Calculated properties

At the HSE06 ΔSCF on r2SCAN+rVV10 geometries level, a surface O atom (bonded to 2 H and Hf; donating 2 H bonds to Cl; 0.2 Å above the adsorbate-free surface's top heavy atom) beside intact adsorbed WCl6 on amorphous HfO<sub>2</sub> with 6.7 OH groups/nm² (coverage 0.84 per nm²) (remark: its lab check passed, but had no case like this; one small patch, and a learned potential made the glass; at best metastable, as a reacted form is lower; a bond of the surface opens) shows a core-level O 1s binding energy (from the vacuum level of the adsorbate-free surface, calibrated to one measured line) of 537.76 eV and a core-level O 1s binding-energy shift (relative to the substrate's own line) of 3.41 eV.
At the HSE06 ΔSCF on r2SCAN+rVV10 geometries level, an O atom (in C4H10AlO; bonded to C and Al, and to Zr of the surface) of the adsorbed product of the step O-H* + AlMe2(OiPr) → O-AlMe(OiPr)* + CH4 on hydroxylated (001) surface of monoclinic ZrO<sub>2</sub> with 7.5 bridging OH groups per nm² (coverage 0.93 per nm²) (remark: its lab check passed, but had no case like this; the product may have lower forms) shows a core-level O 1s binding energy (from the vacuum level of the adsorbate-free surface, calibrated to one measured line) of 536.03 eV and a core-level O 1s binding-energy shift (relative to the substrate's own line) of 0.98 eV.
At the HSE06 ΔSCF on r2SCAN+rVV10 geometries level, an O atom (bonded to H and O, and to Al of the surface) of intact adsorbed H2O2 on amorphous Al<sub>2</sub>O<sub>3</sub> with 7.2 F atoms/nm² (coverage 0.90 per nm²) (remark: its lab check passed, but had no case like this; one small patch, and a learned potential made the glass; the surface is metastable, as it has a lower form; a bond of the surface opens; less sure, as electrons probably drifted into a level that the hole pulls down) shows a core-level O 1s binding energy (from the vacuum level of the adsorbate-free surface, calibrated to one measured line) of 542.37 eV and a core-level O 1s binding-energy shift (relative to the substrate's own line) of 4.65 eV.
According to PBEsol ΔSCF on r2SCAN+rVV10 geometries, a surface O atom (bonded to H and Zn, and to Zr of the adsorbate; accepting an H bond from O; 0.1 Å above the adsorbate-free surface's top heavy atom) beside the adsorbed product of the step O-H* + Zr(NMe2)4 → O-Zr(NMe2)3* + HNMe2 on hydroxylated wurtzite ZnO(10-10) slab with surface densities of 3.0 terminal OH, 3.0 bridging OH and 3.0 H<sub>2</sub>O per nm² (coverage 0.75 per nm²) (remark: its lab check passed, but had no case like this; the product may have lower forms) has a core-level O 1s binding energy (from the vacuum level of the adsorbate-free surface, calibrated to one measured line) of 536.44 eV and a core-level O 1s binding-energy shift (relative to the substrate's own line) of 1.39 eV.
According to r2SCAN ΔSCF on r2SCAN+rVV10 geometries, an O atom (bonded to H and C) of intact adsorbed EtCOOH on bare Ge(100), with buckled dimers (p(2×2)) (coverage 0.78 per nm²) (remark: less sure, as electrons probably drifted into a level that the hole pulls down) has a core-level O 1s binding energy (from the vacuum level of the adsorbate-free surface, calibrated to one measured line) of 538.76 eV.
At the r2SCAN ΔSCF on r2SCAN+rVV10 geometries level, an O atom (in C2H3O2; bonded to C, and to Ti of the surface; one of 2 alike) of reacted acetic acid (split into C2H3O2 (on Ti) and H (on O)) on clean (110) face of TiO<sub>2</sub> in the rutile structure (coverage 0.87 per nm²) (remark: other products may be lower) shows a core-level O 1s binding energy (from the vacuum level of the adsorbate-free surface, calibrated to one measured line) of 537.89 eV, a core-level O 1s binding-energy shift (relative to the substrate's own line) of 1.83 eV, an initial-state part of the O 1s shift (relative to the substrate's own line) of 0.57 eV and a final-state (screening) part of the O 1s shift (relative to the substrate's own line) of 1.26 eV.